{"formula": "Si(100)-(2×1), with one Cl on each dimer atom", "case": "N atom (in C8H24N4Zr; bonded to 2 C and Zr; one of 3 alike) of reacted Zr(NMe2)4 (split into C6H18ClN3Zr (with Cl from the slab, with no bond to the surface) and C2H6N (on Si)), coverage 0.85 per nm²", "xc": "r2SCAN ΔSCF on r2SCAN+rVV10 geometries", "remark": "its lab check passed, but had no case like this; other products may be lower", "core-level N 1s binding energy (from the vacuum level of the adsorbate-free surface, calibrated to one measured line) [eV]": 402.99}
{"formula": "gaseous Zn(Me)2", "case": "from the crystal with space group P21/c, 4 formula units per primitive cell", "xc": "rev-vdW-DF2", "dipole moment [D]": 0.00, "lowest harmonic wavenumber [cm-1]": 12, "mean Zn-C bond length [Å]": 1.932}
{"formula": "amorphous InGaZnO4", "case": "In atom (bonded to 5 O; 3.15 Å from the defect) at interstitial H (charge +1; as a hydroxyl; nearest metals Ga at 2.5 Å, In at 2.7 Å, In at 2.8 Å, Ga at 3.1 Å and In at 3.1 Å)", "xc": "HSE06 on r2SCAN geometries", "remark": "such values missed their lab check, which had only other elements; a learned potential made the glass; the sign means little, as η is near 1", "quadrupole coupling C_Q of ¹¹⁵In [MHz]": 257}
{"formula": "hydroxylated monoclinic HfO2(-111), with 2.3 terminal OH and 2.3 bridging OH per nm²", "case": "surface Hf atom (bonded to 6 O, and to Cl of the adsorbate; 1.9 Å below the adsorbate-free surface's top heavy atom) beside intact adsorbed HCl, coverage 0.76 per nm²", "xc": "PBEsol ΔSCF on r2SCAN+rVV10 geometries", "remark": "its lab check passed, but had no case like this; at best metastable, as a reacted form is lower; less sure for a transition metal in a compound", "core-level Hf 4f7/2 binding-energy shift (relative to the substrate's own line) [eV]": 0.21}
{"formula": "gaseous Ga(acac)3", "case": "name: tris(acetylacetonato)gallium", "xc": "ωB97M-V without VV10//ωB97X-D3(BJ)", "dipole moment [D]": 0.11}
{"formula": "dried amorphous SiO2, with strained, exposed Si and 1.4 free OH per nm²", "case": "reaction aniline → NHPh* + H* (by N-H scission, opening one of the surface's Si-O bonds), 1.45 nm² cell", "xc": "optB88-vdW//r2SCAN+rVV10", "remark": "not checked against measurements; one patch of a glass that a learned potential made; the slab has a lower form", "reaction energy (from the separated reactants to the adsorbed products) [eV]": -2.02}
{"formula": "Cu-doped Σ7 (321)[-111] symmetric tilt grain boundary of bcc Mo", "case": "substituting for Mo, 1.08 solute atoms per nm²", "xc": "r2SCAN meta-GGA", "shortest Cu-Mo distance [Å]": 2.50, "Bader charge of the Cu solute [e]": -0.56, "expansion normal to the boundary, relative to the clean one [Å]": -0.06}
{"formula": "amorphous 2:1:3 indium-gallium-zinc oxide", "case": "O atom (bonded to 1 In, 1 Ga and 1 Zn; 3.01 Å from the defect) at an O vacancy holding two H (charge 0; as two H on metals; the missing O was bonded to 1 In and 2 Zn; nearest metals Zn at 2.2 Å, In at 2.2 Å, Zn at 2.4 Å, In at 2.9 Å and Zn at 3.2 Å)", "xc": "LAK on r2SCAN geometries", "remark": "such values missed their lab check; a learned potential made the glass", "quadrupole coupling C_Q of ¹⁷O [MHz]": 4.65}
{"formula": "Co", "sg": "Fm-3m", "case": "C trapped at a vacancy, ferromagnetic", "xc": "PBEsol on rescaled RPBE geometries", "remark": "not checked against measurements", "log10 of the vacancies per host atom needed to trap half of the C (100 °C)": -3.2, "log10 of the vacancies per host atom needed to trap half of the C (400 °C)": -2.2, "log10 of the vacancies per host atom needed to trap half of the C (800 °C)": -1.7}
{"formula": "gaseous Rh2(C11H19N2)4 in the saturated vapor over solid Rh2(C11H19N2)4 (C11H19N2 has SMILES CC(C)(C)c1cc(C(C)(C)C)[n-]n1)", "case": "molecular crystal, space group C2/c, 2 formula units per primitive cell", "xc": "r2SCAN+rVV10//rev-vdW-DF2", "remark": "the same calculation in rev-vdW-DF2 missed its lab check on differences between like compounds; melting and decomposition are ignored", "mole fraction (at the temperature where the vapor pressure is 1 Torr)": 1}
{"formula": "electron-attachment-induced cleavage of vapor-phase SnCl(OH) into neutral Sn(OH) and the atomic chlorine anion", "xc": "CCSD(T)//ωB97X-D3(BJ)", "remark": "not checked against measurements", "thermochemical threshold energy at 0 K [eV]": 0.60}
{"formula": "amorphous 1:1:2 indium-gallium-zinc oxide", "case": "O atom (bonded to 1 In and 3 Zn at 1.90 to 2.22 Å), defect-free, quenched sample 4", "xc": "HSE06 on r2SCAN geometries", "remark": "such values missed their lab check; a learned potential made the glass", "quadrupole coupling C_Q of ¹⁷O [MHz]": 4.51}
{"formula": "ZnF2(110)", "case": "top Zn atom (originally bonded to 5 F) carrying 2 CH3 (the surface has 2 F fewer), 1.65 nm² cell", "xc": "r2SCAN+rVV10", "remark": "a state may be metastable", "Bader charge of the Zn atom [e]": 0.90, "total Bader charge of the ligands [e]": -0.83, "outward displacement of the Zn atom [Å]": 2.60, "number of the Zn atom's remaining bonds to the surface": 0.0}
{"formula": "ZrO2 in the polar orthorhombic Pca2_1 phase", "case": "(111) film at -2% biaxial strain, lowest unconstrained path found for polarization reversal in 32 formula units", "xc": "DFT (PBEsol)", "remark": "not checked against measurements", "switching barrier [meV per formula unit]": 22.7}
{"formula": "amorphous Ga-Zn oxide (Ga:Zn = 1:5)", "case": "O atom (bonded to 4 Zn at 1.93 to 2.06 Å), defect-free, quenched sample 1", "xc": "r2SCAN with semicore states", "remark": "such values missed their lab check; a learned potential made the glass", "quadrupole coupling C_Q of ¹⁷O [MHz]": 3.34}
{"formula": "aqueous Si–N hydrolysis (cluster: Si(NH2)3-NHSi(CH3)3, model for: SiCN, reagent: H2O, assisting species: H3PO4)", "case": "3 further explicit waters, etchant at 1 mol/L, associative path", "xc": "LC-ωPBE-D3(BJ)/SMD//B3LYP-D4", "remark": "this method missed its lab check", "Gibbs energy of the fourth transition state relative to the separated reactants (Si-O forms, 25 °C) [kJ/mol]": -31.4, "Gibbs energy of the fourth intermediate relative to the separated reactants (adduct, 25 °C) [kJ/mol]": -68.1, "Gibbs energy of the fifth intermediate relative to the separated reactants (adduct, 25 °C) [kJ/mol]": -85.3, "Gibbs energy of the sixth transition state relative to the separated reactants (H transfer, 25 °C) [kJ/mol]": -85.4, "Gibbs energy of the sixth intermediate relative to the separated reactants (adduct, 25 °C) [kJ/mol]": -112.8, "Gibbs energy of the seventh transition state relative to the separated reactants (Si-N breaks, 25 °C) [kJ/mol]": -54.4}
{"formula": "amorphous 2:1:1 indium-gallium-zinc oxide", "case": "In atom (bonded to 5 O and 1 H; to 6 O without the defect; 2.14 Å from the defect) at an O vacancy holding one H (charge -1; as H on metal; the missing O was bonded to 1 In, 1 Ga and 1 Zn; nearest metals Zn at 1.9 Å, In at 2.2 Å, Ga at 2.4 Å, Ga at 3.0 Å and Ga at 3.4 Å)", "xc": "LAK on r2SCAN geometries", "remark": "such values missed their lab check, which had only other elements; a learned potential made the glass; metals trap two of the electrons, and in HSE06 such forms are almost never as stable as charge +1; includes a lasting rearrangement of the glass", "quadrupole coupling C_Q of ¹¹⁵In [MHz]": -249}
{"formula": "pentamolybdenum trisilicide", "sg": "#140", "xc": "r2SCAN + defect scattering theory", "remark": "not checked against measurements; this defect holds the excess only below a site fraction of about 9e-07 at 400 °C", "residual resistivity per at.% of excess Si (dilute limit, with Mo vacancy as the compensating defect, at the 4b Mo site) [μΩ cm]": 113}
{"formula": "reaction Ru(acac)(CO)2* → Ru(acac)(CO)* + CO* on Ru(10-11)", "case": "acac: acetylacetonate", "xc": "rev-vdW-DF2", "remark": "this method missed its lab check; only an estimate, as no saddle converged", "activation barrier from the adsorbed reactant [eV]": 0.05}
{"formula": "polar orthorhombic (Pca21) ZrO2 with Ce on 6.25% of the cation sites", "case": "(111) film at +3% biaxial strain, one quasi-random Zr30Ce2O64 cell, lowest unconstrained path found for polarization reversal in 32 formula units", "xc": "HSE06 on r2SCAN+rVV10 geometries", "calculated band gap (at the transition state) [eV]": 4.00}
{"formula": "an adlayer of N(CH3)2 on Si-terminated NiSi2(111)", "case": "1.15 nm² cell", "xc": "optB88-vdW//rev-vdW-DF2", "remark": "not checked against measurements", "mean formation energy per adsorbate (6.1 per nm², against CH4(g), NH3(g) and H2(g)) [eV]": 1.55}
{"formula": "an O vacancy near the interface of amorphous SiO2 on amorphous InGaZnO4 (model 2)", "case": "5.4 Å into the amorphous SiO2 from interface 1, total charge 0, reaction: Si-Si + NH3 → Si-NH2 + H-Si", "xc": "r2SCAN+rVV10", "remark": "one path at one site in one model; not checked against measurements", "forward barrier [eV]": 2.51, "reverse barrier [eV]": 1.96, "reaction energy (final less initial state) [eV]": 0.55}
{"formula": "Pca2_1 HfO2:(Gd,Sc) with 3.12% Gd and 3.12% Sc on the cation sublattice and 1.56% charge-compensating V_O on the O sublattice", "case": "stress-free, one quasi-random Hf30GdScO63 cell, uniform polarization reversal with oxygen crossing the cation planes, through Pbcm", "xc": "r2SCAN meta-GGA", "remark": "not checked against measurements", "switching barrier [meV per formula unit]": 176.2, "energy of the reversed state relative to the start, with the dopants left in place [meV per formula unit]": 3.6, "spontaneous polarization (half the charge switched along c) [μC/cm²]": 68.3}
{"formula": "gas-phase dissociative electron attachment e⁻ + SnMe3F → SnMe3⁻ + F", "xc": "ωB97M-V//ωB97X-D3(BJ)", "remark": "not checked against measurements", "thermochemical threshold energy at 0 K [eV]": 3.78}
{"formula": "the aqueous cleavage of the Si-O bond of Si(NHSiH3)2(OH)-OSiH3 (a cluster model of silicon oxynitride) by HF", "case": "3 further explicit waters, etchant at 1 mol/L, associative path", "xc": "r2SCAN-D4/SMD//B3LYP-D4", "remark": "this method missed its lab check", "Gibbs energy barrier at 25 °C (largest rise from the reactants or any minimum reached first) [kJ/mol]": 50.3, "log10 of the Eyring rate per bond in s⁻¹ (25 °C, 1 mol/L of etchant)": 4.0}
{"formula": "the gas-phase abstraction Ru(CH2CHCHCH2)(PhEt) + CH3 → Ru(cyclo[C(CH2CH2)CHCHCHCHCH])(CH2CHCHCH2) + CH4", "case": "PhEt: ethylbenzene", "xc": "ωB97X-D3(BJ)", "reaction entropy at 298 K and 1 bar [J/(mol K)]": -4.1, "zero-point contribution to the reaction enthalpy [kJ/mol]": 0.7}
{"formula": "hydroxylated β-Ga2O3(010), with 5.8 terminal OH and 5.8 bridging OH per nm², after replacing 11.6 OH per nm² by F", "case": "1.37 nm² cell", "xc": "r2SCAN+rVV10", "remark": "a rebuilt layer, which a real surface needn't reach", "mean Bader charge before the modification (surface Ga bonded to 1 F of the added atoms) [e]": 1.97, "mean Bader charge after the modification (surface Ga bonded to 1 F of the added atoms) [e]": 2.00, "mean length of the intact back bonds to O before the modification (surface Ga bonded to 1 F of the added atoms) [Å]": 1.841, "mean length of the intact back bonds to O after the modification (surface Ga bonded to 1 F of the added atoms) [Å]": 1.838}
{"formula": "gaseous V(O)Me3⁺", "case": "doublet, rearranged, cation of: trimethyloxovanadium", "xc": "ωB97X-D3(BJ)", "Hirshfeld charge on the V atom [e]": 0.69, "Hirshfeld charge on the O atom [e]": -0.22, "Hirshfeld spin population on the V atom": 1.05, "Hirshfeld spin population on the O atom": -0.10}
{"formula": "S_W in W(110) (site depth 2.2 Å)", "xc": "r2SCAN+rVV10 on rescaled rev-vdW-DF2 geometries", "remark": "the same calculation in rev-vdW-DF2 missed its lab check on pure metals", "substitution energy (S taken from gaseous H2S minus H2, W returned to solid W) [eV]": 2.77, "segregation energy (from the like site 4.4 Å deep, negative if this site is favored) [eV]": 0.07}
{"formula": "first transition state in the aqueous cleavage of the Si-O bond of SiF3-OB(OH)3⁻ (a cluster model of borosilicate glass) by water", "case": "3 further explicit waters, in pure water, associative path; at this point: Si-O forms", "xc": "B3LYP-D4/C-PCM", "Si-O distance (bond to the leaving group) [Å]": 1.569, "magnitude of the imaginary frequency [cm-1]": 101, "Si-O distance (forming bond) [Å]": 2.472, "angle between the forming bond and the bond to the leaving group [degrees]": 85}
{"formula": "α-gallium nitride", "case": "substitutional Cr impurity at the Ga site (Cr(Ga)), charge +1, spin 1, about C3v symmetry, nucleus: Ga with 4 N at 1.94 to 1.95 Å, 5.52 Å from the atom with the most spin, mean of 3 alike", "xc": "DD-PBE0 on HSE06 geometries", "remark": "the sign means little, as η is near 1", "quadrupole coupling eQVzz/h of ⁶⁹Ga [MHz]": 2.85}
{"formula": "the reaction RhCp(CO)2(g) + 5/2 N2H4(g) → Rh(s) + 5 HCN(g) + 2 CO(g) + 5 H2(g)", "xc": "rev-vdW-DF2", "remark": "this method missed its lab check, putting depositions too far uphill", "electronic reaction energy [eV]": 6.66, "reaction free energy with each gas at 1 bar (200 °C) [eV]": -0.56, "reaction free energy with each gas at 1 bar (300 °C) [eV]": -1.75, "reaction free energy with each gas at 1 bar (400 °C) [eV]": -2.95}